Simulation summary

[DFT-LDA] GeC (P63/mmc) (remark: doubtful: the gap is so narrow that the bands may be inverted): average electron effective mass = 0.08 m_e
[PBE+D3(BJ)] trigonal ordered W0.5Mo0.5S1.5Se0.5 (P3m1, trigonal), +2.4% equibiaxial strain in (0001): average electron effective mass = 0.42 m_e